Calculated properties

CrNi7 (space group Fm-3m)
functional: DFT-r2SCAN
remark: metallic, and in good metals electrons carry most of the heat
B/G: 1.97
longitudinal wave velocity: 6.17 km s⁻¹
transverse acoustic velocity: 3.40 km s⁻¹
average sound speed v_avg: 3.79 km s⁻¹
θ_Debye: 510 K
minimum lattice thermal conductivity κ_min: 1.5 W/(m K)

AgSn4Se8 (space group R-3m)
functional: r²SCAN+rVV10
remark: metallic, and in good metals electrons carry most of the heat
B/G: 1.67
longitudinal wave velocity: 3.48 km s⁻¹
transverse acoustic velocity: 2.01 km s⁻¹
average sound speed v_avg: 2.23 km s⁻¹
θ_Debye: 224 K
minimum lattice thermal conductivity κ_min: 0.48 W/(m K)

RuCuZnGa (space group Pmmm)
functional: DFT-r2SCAN
remark: metallic, and in good metals electrons carry most of the heat
B/G: 2.52
longitudinal wave velocity: 5.34 km s⁻¹
transverse acoustic velocity: 2.72 km s⁻¹
average sound speed v_avg: 3.05 km s⁻¹
θ_Debye: 386 K
minimum lattice thermal conductivity κ_min: 1.1 W/(m K)

La2Co5Si4 (space group Fmmm)
functional: DFT-r2SCAN
remark: metallic, and in good metals electrons carry most of the heat
B/G: 1.85
longitudinal wave velocity: 5.73 km s⁻¹
transverse acoustic velocity: 3.21 km s⁻¹
average sound speed v_avg: 3.57 km s⁻¹
θ_Debye: 425 K
minimum lattice thermal conductivity κ_min: 1.1 W/(m K)

Bi2Cu2ScO4Se2 (space group I4/mmm)
functional: r²SCAN+rVV10
remark: metallic, and in good metals electrons carry most of the heat
B/G: 1.83
longitudinal wave velocity: 4.28 km s⁻¹
transverse acoustic velocity: 2.41 km s⁻¹
average sound speed v_avg: 2.68 km s⁻¹
θ_Debye: 317 K
minimum lattice thermal conductivity κ_min: 0.80 W/(m K)

K2Sn2S5 (space group C2/c)
functional: r²SCAN+rVV10
B/G: 1.84
longitudinal wave velocity: 3.98 km s⁻¹
transverse acoustic velocity: 2.24 km s⁻¹
average sound speed v_avg: 2.49 km s⁻¹
θ_Debye: 250 K
minimum lattice thermal conductivity κ_min: 0.53 W/(m K)

gamma-CuCl
functional: DFT-r2SCAN
B/G: 6.14
longitudinal wave velocity: 4.02 km s⁻¹
transverse acoustic velocity: 1.47 km s⁻¹
average sound speed v_avg: 1.67 km s⁻¹
θ_Debye: 186 K
minimum lattice thermal conductivity κ_min: 0.54 W/(m K)
measured: longitudinal speed of sound = 3.512 km/s (zincblende, Hill average from single-crystal stiffnesses, ultrasonic pulse), transverse speed of sound = 1.456 km/s (zincblende, Hill average from single-crystal stiffnesses, ultrasonic pulse), Debye temperature = 240 K (sphalerite, 300 K)

Y2Zn16In (space group R3m)
functional: DFT-r2SCAN
remark: metallic, and in good metals electrons carry most of the heat
B/G: 1.50
longitudinal wave velocity: 4.87 km s⁻¹
transverse acoustic velocity: 2.89 km s⁻¹
average sound speed v_avg: 3.20 km s⁻¹
θ_Debye: 379 K
minimum lattice thermal conductivity κ_min: 0.94 W/(m K)